DFT results

crystal, space group, system, functional, result
beryllium silicon nitride (BeSiN2), "P41212, tetragonal", -, r2SCAN meta-GGA, CBM effective mass 0.50 m_0
Mg2CuZn3, P63/mmc, (11-20) surface, r2SCAN meta-GGA, surface energy σ 1.26 J/m^2
NaGeS2, "P2/m, monoclinic", -, HSE06 hybrid DFT, computed direct band gap 2.05 eV; computed electronic band gap E_g with SOC included 2.05 eV; ρ 2.71 g/cm^3; energy above the lowest-energy combination of other phases 17 meV atom⁻¹
CsSbSe2, P-1, -, HSE06 hybrid DFT, computed direct band gap 2.38 eV; computed electronic band gap E_g with SOC included 2.26 eV